DFT results

crystal & symmetry & case & method & remark & highest optical phonon frequency at Γ [cm-1] \\
\hline
LiGaSeS & I212121, #24 & -0.75% biaxial strain in the (001) plane & HSE06 & without LO-TO splitting & 363 \\